Calculations on Co2AlRu3Cu2 in I4mm with PET-OMat-S (machine-learned potential) yield a highest phonon frequency at q = 0 for the cell used in the calculation of 306.6 cm⁻¹.
Calculations on PbO2 (lead dioxide) in I4/m with DFT (r2SCAN) yield a frequency of the lowest Γ-point optical mode (negative values denote imaginary frequencies) of 48.02 cm⁻¹.
With PBEsol+D3(BJ), we obtain for chalcopyrite copper gallium telluride (under uniaxial strain of +1.5% in the [110] direction) a total energy per atom referenced to zero strain of 1.304 meV atom⁻¹ and a stress along the uniaxial loading direction (positive for tension) of 1.095 GPa.
With TPSS, we obtain for Rh4NiIrAl6 in I4/mmm a DOS near E_F (about ±0.4 eV) of 0.390 states/eV per atom.